DFT results

Calculations on silicon-site vanadium neighboring silicon-site magnesium in 4H-SiC (4H polytype, charge -2, spin 1/2, on the quasi-cubic site of Si and the quasi-cubic site of Si, about C1 symmetry, nucleus: Si with 4 C at 1.82 to 1.90 Å, 3.05 Å from the atom with the most spin) with r2SCAN on HSE06 geometries (remark: the isotropic part lacks core polarization) yield an isotropic ²⁹Si hyperfine coupling a of -35.4 MHz and an axial ²⁹Si hyperfine coupling b (A∥ = a + 2b) of -1.34 MHz.
With HSE, we obtain for the (Nᵢ + Bi_Si) complex in Si (charge +1, spin 1/2, about Cs symmetry, nucleus: Si with 1 N at 1.73 Å and 3 Si at 2.30 to 2.56 Å, with the most spin) (remark: sensitive to the k-mesh; the isotropic part lacks core polarization) an isotropic ²⁹Si hyperfine coupling a of -115 MHz and an axial ²⁹Si hyperfine coupling b (A∥ = a + 2b) of -41.4 MHz.